First-principles data

Within MACE-MPA-0+D3(BJ) (machine-learned potential), Cd4ZnTe5 (R3m) is found to have a formation energy per atom of -0.3 eV/atom.
HfSnSe4 (P2/m) was studied in vdW-DF2, where its formation energy per atom equals -0.8 eV/atom.
RbLiCdTe2 (I-4m2) was studied in PET-MAD-S 1.6+D3(BJ) (machine-learned potential), where its formation energy per atom equals -1.1 eV/atom.
InLaCuGa2 (I-4m2) was studied in HSE06 hybrid DFT (remark: doubtful: it includes the strain energy of another functional's geometry), where its formation energy per atom equals -0.5 eV/atom.
K2RhO2F (P-3m1) was studied in rSCAN (remark: doubtful: it includes the strain energy of another functional's geometry), where its formation energy per atom equals -1.7 eV/atom.
CaLa2Ga3 (P4/mmm) was studied in r2SCAN+SOC, where its formation energy per atom equals -0.6 eV/atom.
TaWInC (P-6m2) was studied in MS0, where its formation energy per atom equals 0.0 eV/atom.
Within DFT-LDA, InGa2PSb2 (Cm) is found to have a formation energy per atom of -0.2 eV/atom.
SrCaSn2S4 (P2/m) was studied in r2SCAN meta-GGA, where its formation energy per atom equals -1.4 eV/atom.
Within r2SCAN meta-GGA, CaMgSe2 (C2/m) is found to have a formation energy per atom of -1.8 eV/atom.
Within DFT-LDA, AgAlSeTe (Cc) is found to have a formation energy per atom of -0.4 eV/atom.
CoPdZn2N (P4/mmm) was studied in MACE-MPA-0 (machine-learned potential), where its formation energy per atom equals 0.0 eV/atom.
Within DFT (PBEsol), BeCd3Se2Te2 (Cmm2) is found to have a formation energy per atom of -0.5 eV/atom.
Within HSE06 hybrid DFT, Ca2InCuP2 (P-6m2) is found to have a formation energy per atom of -0.5 eV/atom.
Within r2SCAN meta-GGA, SrCa2PbTe4 (P2/m) is found to have a formation energy per atom of -1.6 eV/atom.
TaWRe2P4 (Fmm2) was studied in DFT (PBEsol), where its formation energy per atom equals -0.5 eV/atom.